Computed values

r2SCAN meta-GGA predicts that CaHOI (P63mc) (at 1.5 GPa) has a lowest optical phonon frequency at Γ (imaginary shown as negative) of 43.03 cm^-1, a mean clamped-ion dielectric constant of 3.595, a static refractive index n(0) averaged over directions of 1.896 and an optical birefringence (extraordinary minus ordinary) of -0.029. DFT (PBEsol) predicts that SnPb<sub>2</sub>CGe<sub>2</sub> (I-4m2) ([001]–[110] shear strain: +5.4%) has a mean density of states in a window of roughly ±0.2 eV centred on E<sub>F</sub> of 0.294 states/eV per atom, a strain energy per atom of 7.328 meV/atom and a shearing stress (τ) of 1.668 GPa.